Simulation summary

a-InGaZnO₄ (cooling rate 3 K/ps), Ga atom (bonded to 6 O; 3.31 Å from the defect) at interstitial H (charge -1; as a hydroxyl; nearest metals Ga at 2.4 Å, Zn at 2.4 Å, In at 2.5 Å, In at 2.8 Å and Ga at 3.3 Å) by LAK on r2SCAN geometries (remark: such values missed their lab check; a learned potential made the glass; it may ionize in a larger cell; metals trap two of the electrons, and in HSE06 such forms are almost never as stable as charge +1; includes a lasting rearrangement of the glass) → ⁷¹Ga quadrupole coupling constant (C_Q) 9.8 MHz
gaseous SeOF4, name: tetrafluorooxoselenium by binary-encounter-Bethe (BEB) theory on G0W0 levels//ωB97X-D3(BJ) (remark: not checked against measurements) → total electron ionization cross section at 200 eV 8.06 Å², total electron ionization cross section at 500 eV 5.33 Å², total electron ionization cross section at 1000 eV 3.40 Å²
monoclinic ZrO2 in P21/c, Ca on Zr's site next to Ta on Zr's site, charge -2, spin 1/2, about C1 symmetry, nucleus: O with 3 Zr at 2.10 to 2.31 Å and 1 Ta at 2.24 Å, 2.24 Å from the atom with the most spin by r2SCAN on HSE06 geometries → CQ(¹⁷O) -1.17 MHz, Voronoi spin population of the atom 0.038 electrons
interstitial Ir in amorphous Ta₂O₅, charge +2, Fermi level at mid-gap, mean over cells' lowest sites by DD-PBE0 on r2SCAN geometries (remark: not checked against measurements; a learned potential made the glass) → solution energy referenced to the isolated Ir atom -4.68 eV
Ga-Zn-O in the amorphous phase (Ga:Zn at. ratio 5:1), O atom (bonded to 1 Ga and 2 Zn; 3.11 Å from the defect) at an O vacancy (charge 0; the missing O was bonded to 3 Ga; nearest metals Ga at 1.5 Å, Ga at 1.7 Å, Ga at 2.9 Å, Ga at 3.0 Å and Zn at 3.5 Å) by DFT-r2SCAN (remark: not checked against measurements; a learned potential made the glass; with the core hole its sign may differ) → initial-state O 1s binding energy relative to the average for oxygen in the defect-free film -0.51 eV, initial-state chemical shift of the O 1s XPS binding energy from the same atom's defect-free value 0.03 eV
rocksalt MgO, boron–hydrogen complex (B_Mg–Hᵢ), charge +1, spin 1/2, about Cs symmetry, nucleus: B with 3 O at 1.47 to 1.51 Å, 1 H at 1.56 Å and 3 Mg at 2.49 to 2.52 Å, part of the defect and with the most spin by r2SCAN on HSE06 geometries (remark: this charge is never the stable one) → ¹¹B nuclear quadrupole coupling eQV_zz/h -0.72 MHz, Voronoi spin population of the atom 0.334 electrons
monoclinic HfO2 in P21/c, W on Hf's site next to Y on Hf's site, in its lowest form at each charge by DFT-HSE06 (remark: not checked against measurements) → formation energy change ΔE_form at the VBM for defect charge +1 and a -1.5% hydrostatic change in cell volume 9 meV, formation energy change ΔE_form at the VBM for defect charge +1 and a +1.5% hydrostatic change in cell volume -40 meV, change in defect formation energy at -2% biaxial strain in the (001) plane for charge state +1, with the Fermi level at the VBM -85 meV, change in defect formation energy at +2% biaxial strain in the (001) plane for charge state +1, with the Fermi level at the VBM -64 meV, ΔE^f (q = +1, EF = Ev, σ ∥ [100], ε = -1%) -24 meV, ΔE^f (q = +1, EF = Ev, σ ∥ [100], ε = +1%) 17 meV
aqueous Sc(OH)F(H₂O)-NHSc(OH)₂(H₂O) + HCl reaction (Sc–N cleavage, ScN cluster model), 3 further explicit waters, etchant at 1 mol/L, its parts already together, a path on which the metal first binds the new group by ωB97M-V/SMD//B3LYP-D4 (remark: this method missed its lab check; includes the metal's uptake of water; the metal may hold too few waters; forms with a further bridge, which can be much lower, were left out) → free energy of the pre-reaction complex with respect to the isolated reactants at 25 °C -132.7 kJ/mol, Gibbs free energy of the first transition state (Sc-Cl bond formation) relative to the separated reactants at 25 °C -100.0 kJ/mol, ΔG(INT) relative to isolated reactants (bond unbroken, new metal-bound group other than H₂O, T = 25 °C) -142.0 kJ/mol, free-energy change from the separated reactants to the second transition state (Sc–N bond scission accompanied by hydrogen transfer) at 25 °C -87.7 kJ/mol, ΔG(separated reactants → product complex) at 25 °C -191.1 kJ/mol
beta-N₄Si₃, iridium substituting for silicon (IrSi), charge -2, spin 1/2, about C1 symmetry, nucleus: Si with 4 N at 1.63 to 1.75 Å, 3.16 Å from the atom with the most spin by DD-PBE0 on HSE06 geometries (remark: the ground state is unsure) → Voronoi spin population of the atom 0.006 electrons
ordered In₀.₅Ga₀.₅As, As PKA, CuAu-ordered zinc blende structure, bonded to 2 Ga and 2 In, 144-atom cell at 0 K, kicked about 3° off [1-1-1], 66° from pointing at a bonded neighbour, on a line that passes 2.3 Å from the As atom 3.7 Å ahead by r2SCAN molecular dynamics (remark: not checked against measurements) → stored defect energy after relaxation (10.9 eV PKA) 6.05 eV, stored defect energy after relaxation (11.9 eV PKA) 6.17 eV
reaction Al(CH3CH(CH2)CH3)3* → Al(CH3CH(CH2)CH3)2* + CH3CH(CH2)CH3* on Al/Sc-terminated Al3Sc(111) precovered with 2.0 Me-amd per nm², 2.03 nm² cell, Me-amd: N,N'-dimethylacetamidinate by optB88-vdW//rev-vdW-DF2 (remark: the same calculation in rev-vdW-DF2 missed its lab check on clean surfaces' barriers; the layer rearranges into a higher form than its reference, and a lower one may exist) → activation energy (Ea) relative to the adsorbed reactant state 0.50 eV, Ea,app (from the gas-phase reactant) -0.54 eV, change in apparent activation energy relative to the clean surface, both measured from the gas phase 0.85 eV
hydroxylated α-Al₂O₃(0001) termination with 15.3 μ-OH/nm², C atom (in C4H10AlO4; bonded to 3 H and Al) of the adsorbed product of the step O-AlMe(OiPr)* + O3 → O-AlMe(OCMe2-OOOH)* (earlier: AlMe2(OiPr) monomer binds at O-H and loses Me as CH4), coverage 0.73 per nm² by r2SCAN on r2SCAN+rVV10 geometries (remark: the product may have lower forms) → ground-state q_Bader(C) -0.68 e, Bader charge on C in the core-hole state, including the charge of the hole -1.32 e, screening electrons gained by the adsorbate with the core hole (Bader count, which overstates charge transfer) 0.10